First-principles data

compound & space group & theory & remark & net magnetization [Bohr magnetons per atom] \\
\hline
CaLaAgSe2S & Cmcm & r²SCAN & - & 0.00 \\
As2Co2NiO8 & Cmce & r2SCAN+U & - & 0.00 \\
ordered Hf1.5Ti2.5N5 & C2/m & r²SCAN & - & 0.00 \\
Pt3SnS & Pm-3m & r²SCAN & - & 0.00 \\
HfLu2S5 & Cmcm & r²SCAN & - & 0.00 \\
CuMg4Pt & I422 & r²SCAN & - & 0.00 \\
AlHgSbTe & Pmm2 & r2SCANh & - & 0.00 \\
Bi7Ga2O11 & Cc & r2SCAN+rVV10 & - & 0.00 \\
Be4MgSTe4 & P3m1 & r2SCAN+rVV10 & - & 0.00 \\
CuGe2AsTe & P21/c & r2SCAN+rVV10 & - & 0.00 \\
Be6PdPt2 & C222 & r²SCAN & - & 0.00 \\
SrPtSb & P-6m2 & r2SCAN+rVV10 & - & 0.00 \\
pyroxmangite (manganese metasilicate) & P-1 & r2SCAN+U & the magnetic order is undecided & 0.00 \\
Ni2(AsO4)Cl & I41/amd & r²SCAN & - & 0.00 \\
MoN4Nb3 & P-6m2 & r²SCAN & - & 0.00 \\
Au11Ga20K & P4/mmm & r2SCAN+rVV10 & - & 0.00 \\